Computed values

RPBE//rev-vdW-DF2 predicts that Zr(N(CH3)2)2 adsorbed on Si-terminated ZrSi2(021) (axes c < a < b) (remark: the same calculation in rev-vdW-DF2 missed its lab check) has a formation energy relative to Zr(s), CH4(g), NH3(g) and H2(g) of 3.00 eV.